{"compound": "ZrCoBi", "space_group": "F-43m", "system": "(100) surface, ending in half a plane of Co over ZrBi, from the bulk band edges", "method": "HSE06 hybrid DFT", "ionization energy [eV]": 4.16}
{"compound": "(001) ordered ZnSn0.5Ge0.5N2 surface", "space_group": "I-4", "system": "top layer Sn (out of ZnSn), then 2 N, from the bulk band edges", "method": "r2SCAN meta-GGA", "ionization energy [eV]": 5.35}
{"compound": "FeV2S4", "space_group": "C2/m", "system": "(100) surface, ending in half a plane of Fe over S", "method": "r2SCAN meta-GGA", "surface energy [J/m2]": 0.62}
{"compound": "α-quartz SiO2", "system": "P at the Si position neighboring Mg at the Si position (P_Si–Mg_Si)", "method": "HSE06 hybrid DFT", "binding energy (positive if they attract) (Mg_Si(-1) + P_Si(+1) → Mg_Si–P_Si(0)) [eV]": 1.91, "binding energy (positive if they attract) (Mg_Si(-2) + P_Si(+1) → Mg_Si–P_Si(-1)) [eV]": 2.74}
{"compound": "SrCu2O4", "space_group": "I4_1/a", "system": "Cu interstitial (Cu_i)", "method": "r2SCAN with HSE06 band edges", "remark": "further charges may be stable", "emission width at 300 K (hole capture at charge +1) [eV]": 0.23}
{"compound": "(101) α-WB surface", "system": "top layer B, then B", "method": "r2SCAN meta-GGA", "work function [eV]": 4.85}
{"compound": "(001) ordered Cd0.5Zn0.5SnAs2 surface", "space_group": "I-4", "system": "top layer half a layer of As, then CdSn, from the bulk band edges", "method": "r2SCAN+rVV10", "electron affinity [eV]": 4.91}
{"compound": "Ba3ZnON2", "space_group": "P4/mmm", "system": "Li at the Zn position (Li_Zn), Δμ at the growth limit of lowest defect ΔHf", "method": "r2SCAN with HSE06 band edges", "formation energy with Fermi level in mid gap [eV]": 1.44}
{"compound": "Ca5(BO3)3F", "space_group": "Cm", "system": "O interstitial (O_i)", "method": "r2SCAN with HSE06 band edges", "unpaired electrons (charge +1)": 1, "unpaired electrons (charge 0)": 0.00, "unpaired electrons (charge -2)": 0.00}
{"compound": "GaN", "system": "Mn at the Ga position neighboring Mg at the Ga position (Mn_Ga–Mg_Ga)", "method": "HSE06 hybrid DFT", "binding energy (positive if they attract) (Mg_Ga(-1) + Mn_Ga(+2) → Mg_Ga–Mn_Ga(+1)) [eV]": 1.05, "binding energy (positive if they attract) (Mg_Ga(-1) + Mn_Ga(+1) → Mg_Ga–Mn_Ga(0)) [eV]": 0.64, "binding energy (positive if they attract) (Mg_Ga(-1) + Mn_Ga(0) → Mg_Ga–Mn_Ga(-1)) [eV]": 0.18, "binding energy (positive if they attract) (Mg_Ga(-1) + Mn_Ga(-1) → Mg_Ga–Mn_Ga(-2)) [eV]": -0.49}
{"compound": "La3NiSi3", "space_group": "Imm2", "system": "(101) surface, ending in Si over La, Si, La and Ni", "method": "r2SCAN meta-GGA", "work function [eV]": 3.36}
{"compound": "bixbyite In2O3", "system": "Al at the In position neighboring Al at the In position (Al_In–Al_In)", "method": "PBE0", "binding energy (positive if they attract) (Al_In(0) + Al_In(0) → Al_In–Al_In(0)) [eV]": -0.26}